Calculations on ZrSc (Cmcm, #63) with DFT-r2SCAN yield a reflectance at 450 nm of 58 %, a reflectance at 550 nm of 61 %, a reflectance at 633 nm of 57 % and a reflectance at 650 nm of 57 %. Calculations on TaP2O7 (Pa-3) with DFT-r2SCAN yield a ΔH$_{f}$ of -2.47 eV per atom. With r²SCAN+rVV10, we obtain for In$_{3}$CuSe$_{5}$ (P1, #1) a Bader partial charge averaged over Cu sites of 0.40 e, a Bader partial charge averaged over In sites of 1.10 e and a Bader partial charge averaged over Se sites of -0.74 e. With DFT-r2SCAN, we obtain for Be$_{13}$Y (Fm$\bar{3}$c, #226) an electronic density of states at the Fermi level N(E$_{F}$) of 0.18 per eV per atom.